DFT results

## Co4Pd in R-3m, (11-20) surface, 5.1 Å film
r2SCAN results
γ_surf: 2.11 J/m^2

## Mg2Y3Au3Zn in Amm2, (010) surface, 13.0 Å film
r2SCAN results
γ_surf: 1.35 J/m^2

## L12 NbRh3(111) surface, 8.9 Å thick
HSE06 results
remark: doubtful: it includes the strain energy of another functional's geometry
γ_surf: 2.62 J/m^2

## Fe2IrAl3(110) surface in P4/mmm, 4.1 Å thick
r2SCAN results
γ_surf: 1.60 J/m^2

## Ca3MnGa3Ge2(10-10) surface in P-62m, 6.0 Å thick
HSE06 results
remark: doubtful: it includes the strain energy of another functional's geometry
γ_surf: 1.02 J/m^2

## MgAu8Al2(110) surface in C2/m, 7.7 Å thick
LDA results
remark: doubtful: it includes the strain energy of another functional's geometry
γ_surf: 1.35 J/m^2

## Cs2MnF2Cl4(100) surface in I4/mmm, 10.3 Å thick
PET-OMat-S (machine-learned potential) results
γ_surf: 0.09 J/m^2

## HfTiGe(10-10) surface in P-62m, 18.2 Å thick
BEEF-vdW results
remark: doubtful: it includes the strain energy of another functional's geometry
γ_surf: 2.29 J/m^2

## Cd2SeTe(010) surface in Cm, 11.1 Å thick
PBEsol results
γ_surf: 0.25 J/m^2

## A15 Mo(001) surface, 5.6 Å thick
r2SCAN+SOC results
γ_surf: 3.14 J/m^2
measured: Mo (bcc, Im-3m): mean surface energy = 2.2 J/m²

## Ti6C2N(001) surface in P4_2/mnm, 9.2 Å thick
MS-PBEl results
remark: doubtful: it includes the strain energy of another functional's geometry
γ_surf: 3.06 J/m^2

## CrIr5(010) surface in Cmmm, 22.7 Å thick
PBEsol results
γ_surf: 3.12 J/m^2